First-principles data

Compound; Symmetry; Method; Result; measured
monoclinic SnC4Si7; Cm; DFT (PBEsol); "density 3.713 g cm⁻³; mean nearest-neighbour (NN) spacing 1.982 Å; unit-cell edge length a 13.01 Å; cell parameter along the b axis 3.143 Å; lattice parameter c 8.337 Å; β angle of the conventional unit cell 107.6 degrees"; -
orthorhombic As2Se3; Pnma; HSE06+D3; "density 5.210 g cm⁻³; mean nearest-neighbour (NN) spacing 2.411 Å; unit-cell edge length a 11.87 Å; cell parameter along the b axis 3.690 Å; lattice parameter c 11.26 Å; average distance from As to its 3 nearest neighbors 2.499 Å"; As2Se3 (amorphous): density 4.62 g/cm³ (290 K)